Simulation summary

DFT-r2SCAN predicts that a Ga vacancy near the interface of a SiO₂ layer on a GaN(11̄00) substrate (in GaN, 4.3 Å from interface 2, bonded to 4 N atoms) (remark: one site in one model; the defect moves or rebonds away from this site; not converged with the cell's size; the same calculation in HSE06 missed its lab check) has an E(+3/0) − E_V, with E_V of GaN of 0.28 eV.
HISS gives a near-interface N vacancy complexed with 2 F atoms for Si₃N₄ on the polar faces of GaN (Si₃N₄/GaN interface #2 (N-polar, (0001̄)), 1.4 Å on the amorphous Si₃N₄ side) (remark: one site in one model; a metastable level in HSE06; the same calculation in HSE06 missed its lab check) an E(+1/0) − E_V, with E_V of GaN of 3.24 eV and an E(0/-1) − E_V, with E_V of GaN of 1.69 eV.
HISS gives nitrogen vacancy near the interface of (0001)-oriented GaN with Al₂O₃ (4.1 Å deep in GaN, interface 1, Ga-face (0001) GaN/Al₂O₃) (remark: one site in one model; the same calculation in HSE06 missed its lab check) an E(+3/+1) − E_V, with E_V of GaN of 0.90 eV, an E(+1/0) − E_V, with E_V of GaN of 3.49 eV and an E(0/-1) − E_V, with E_V of GaN of 3.54 eV.